[r2SCAN meta-GGA] Cu substituting for Si at the (211) twin boundary in C11b MoSi2, solute on the most highly compressed Si site, 0.85 nm² of boundary per solute atom (remark: not checked against measurements; the solute relaxes over 1 Å off that site): segregation energy from a substitutional site in bulk MoSi2 (negative if bound) = -0.87 eV
[r²SCAN on r²SCAN+rVV10 geometries] organosilicate glass (SiCOH) with CH2 as a quarter of its bridges (modelled as Si32C16O48H32), reaction Si-C + HCl → Si-Cl + H-C of one molecule with one Si-C bond, at one 1.87 Å bond picked for a low transition state, with the attacked Si bonded to 2 O and 2 C, and the leaving C to 2 H and 2 Si at angles of 109°, 110° and 111° to the bond (remark: the same calculation in r2SCAN+rVV10 missed its lab check on reaction energies; the glass is a bond-switching model): reaction energy (from the free gas and the empty glass, negative if favourable) = 0.13 eV
[r²SCAN+rVV10] near-interface Si dangling bond backed by three O, SiO2 on Si0.5Ge0.5(001) strained to Si, 3.6 Å into the amorphous SiO2 from interface 2, total charge 0, reaction: Si• + HF → Si-F + H (remark: one path at one site in one model; the released atom ends up bonded, not free; more than one step, with one saddle converged; not checked against measurements): forward barrier = 1.01 eV
[r²SCAN+rVV10+SOC] Mg_Mo in free-standing monolayer 2H-MoS2 (remark: such values missed their lab check): transition level above valence band (+1/0) = -0.05 eV, transition level below conduction band (+1/0) = 1.78 eV, transition level relative to the vacuum level (+1/0) = -6.18 eV, transition level above valence band (0/-1) = 0.90 eV, transition level below conduction band (0/-1) = 0.83 eV, transition level relative to the vacuum level (0/-1) = -5.23 eV
[ωB97M-V//ωB97X-D3(BJ)] gas-phase ion-pair formation e⁻ + Mo(NtBu)(NH2)2 → Mo(NH2)2⁻ + NtBu⁺ (rearranged) + e⁻ (remark: not checked against measurements; the double hybrid and the other functionals disagree; a ground state's spin is unsure): thermochemical threshold energy at 0 K = 9.91 eV
[DFT-LDA] polar orthorhombic (Pca21) HfO2 with Al on 12.5% of the cation sites and compensating vacancies on 3.12% of the O sites, with the dopants filling adjacent cation planes in turn, normal to the polar phase's a axis, stress-free, Hf28Al4O62 cell, uniform polarization reversal through the tetragonal structure (remark: the same calculation in r2SCAN+rVV10 missed its lab check; the tetragonal structure is distorted; real films switch at far lower fields): intrinsic coercive field from the path's steepest slope (forward) = 22.0 MV/cm, intrinsic coercive field from the path's steepest slope (backward) = 27.5 MV/cm
[ωB97M(2) with measured sublimation enthalpies] reaction Ir(MeCp)(chd)(g) + 12 (CH3)2NNH2(g) → Ir(s) + 12 CH3NCH2(g) + 12 HCN(g) + 39/2 H2(g), chd: 1,3-cyclohexadiene (remark: the same calculation in ωB97M-V missed its lab check): reaction enthalpy at 298 K = 15.91 eV
[a collision-limit estimate on CCSD(T)//PBE0-D3(BJ)] the gas-phase reaction SeHMe → SeH + Me (remark: not checked against measurements): log10 of an upper bound on the high-pressure rate constant in s⁻¹ (200 °C) = -12.0, log10 of an upper bound on the high-pressure rate constant in s⁻¹ (300 °C) = -6.9, log10 of an upper bound on the high-pressure rate constant in s⁻¹ (400 °C) = -3.4
[HSE06 hybrid DFT] monoclinic HfO2 (P21/c), nitrogen substitutional on oxygen (NO), global-minimum configuration found for each charge state (remark: not checked against measurements): transition level above valence band (+4/+2) = 1.29 eV
[HSE06 band edges on the r²SCAN+rVV10 line-up] shorted metal-ferroelectric-metal structure of Pca2_1 Hf0.5Zr0.5O2(001) with Mo(110) as top and bottom electrodes, 8 cation planes thick, ordered alloy, bcc Mo strained to fit the film, abrupt single-domain model, polarization counted from cubic fluorite, with 1/2 O removed for each outermost cation at its top interface, polarized toward the top interface (remark: this method missed its lab check): electron barrier (interface that the polarization points away from) = 2.00 eV, electron barrier (interface that the polarization points toward) = 1.40 eV, hole barrier (interface that the polarization points away from) = 3.76 eV, hole barrier (interface that the polarization points toward) = 4.37 eV
[r2SCAN meta-GGA] Σ3 (112)[1-10] symmetric tilt grain boundary in diamond-cubic Si (remark: from thin grains and few k-points, so it can be tenths of an eV off; a lower structure may exist; the cell has a built-in field): highest occupied level relative to the bulk valence band maximum = -0.16 eV, lowest empty level relative to the bulk conduction band minimum = 0.17 eV
[transition-state theory with Eckart tunneling on PBE0-D3(BJ)//ωB97X-D3(BJ)] the gas-phase abstraction AlH(CH3)2 + OH → Al(CH3)2 + H2O (remark: in ωB97M-V at 300 °C it's limited by collisions, so only an upper bound; overstated, as the saddle lies below the reactants): log10 of the rate constant in cm³ molecule⁻¹ s⁻¹ (100 °C, high-pressure limit) = -9.2, log10 of the rate constant in cm³ molecule⁻¹ s⁻¹ (200 °C, high-pressure limit) = -9.2, log10 of the rate constant in cm³ molecule⁻¹ s⁻¹ (300 °C, high-pressure limit) = -9.1, log10 of the rate constant in cm³ molecule⁻¹ s⁻¹ (400 °C, high-pressure limit) = -9.1